{"formula": "FeSi", "sg": "P6/mmm", "xc": "DFT (PBEsol)", "magnetic moment [μ_B/atom]": 0.54, "measured": "FeSi (phase not stated): saturation moment per atom 0.1 μB (5 K, disordered alloy, per Fe atom, magnetisation measurements)"}
{"formula": "CaLaFe4Ge4", "sg": "P4/mmm", "xc": "vdW-DF2", "magnetic moment [μ_B/atom]": 0.91}
{"formula": "CeGaO3", "sg": "Pm-3m", "xc": "DFT-LDA", "magnetic moment [μ_B/atom]": 0.20}
{"formula": "fcc Ni", "case": "-1.5% uniaxial strain along [111]", "xc": "r²SCAN+SOC", "magnetic moment [μ_B/atom]": 0.71, "measured": "unstrained Ni (fcc, Fm-3m): saturation moment per atom 0.604 μB (0 K)"}
{"formula": "VCrMnGe", "sg": "F-43m", "xc": "DFT (PBEsol)", "remark": "doubtful", "magnetic moment [μ_B/atom]": 0.48}
{"formula": "PbCoC2O6", "sg": "R-3m", "xc": "DFT (PBEsol)", "magnetic moment [μ_B/atom]": 0.30}
{"formula": "MnFe3PtNi", "sg": "Pm", "xc": "DFT (PBEsol)", "magnetic moment [μ_B/atom]": 1.50}
{"formula": "CrRuP", "sg": "Pnma", "case": "+2.4% biaxial strain in the (001) plane", "xc": "HLE16", "magnetic moment [μ_B/atom]": 0.00}